orthorhombic LiAgCu₄Ga₂S₈ (Amm2)
functional: DFT-r2SCAN
longest distance from Ga to its first shell of neighbours: 2.300 Å